Calculations on Ga3Ir2Sc3 (space group P31m) with HSE06 yield a density of states within about 0.4 eV of the Fermi level of 0.504 states/eV per atom.